Computed values

| formula | experiment | functional | calculated E_gap [eV] |
|---|---|---|---|
| zinc-blende ZnS | band gap 3.8 eV (cubic, single crystal) | DD-r2SCANH with spin-orbit coupling | 3.8 |